Calculated properties

Bi₄Te₅S, 2D form; PBEsol; alloy formation energy referenced to the corresponding Bi₂Te₃ and Bi₂S₃ sheets: 19.43 meV per atom